DFT results

compound, system, method, remark, log10 of the forward rate constant in s⁻¹ (200 °C), log10 of the forward rate constant in s⁻¹ (300 °C), log10 of the forward rate constant in s⁻¹ (400 °C)
surface reaction HCOOH_ads → CHOH_ads + O_ads on Rh(211) with 5.6 × 10¹⁴ cm⁻² of preadsorbed Cl, periodic surface cell of 1.07 square nanometres, harmonic transition-state theory on RPBE//rev-vdW-DF2, "the barrier may be too high, as the path starts above the reactants' lowest state; the reactant is unbound in this method, so this means little", -9.7, -5.9, -3.3